Calculated properties

crystal	system	theory	remark	C_Q (e²qQ/h) of ¹⁷O [MHz]
InGaZnO4 (amorphous)	O atom (bonded to 2 In and 1 Ga; 3.18 Å from the defect) at an O vacancy (charge +2; the missing O was bonded to 3 In and 1 Ga; nearest metals In at 2.1 Å, Ga at 2.3 Å, In at 2.5 Å, In at 3.0 Å and Ga at 3.3 Å)	LAK on r²SCAN geometries	such values missed their lab check; a learned potential made the glass; includes a lasting rearrangement of the glass	4.33